First-principles data

Task: estimate the DFT-HSE06 result for Ba4N2S (#227).
Answer: enthalpy of formation -0.89 eV/atom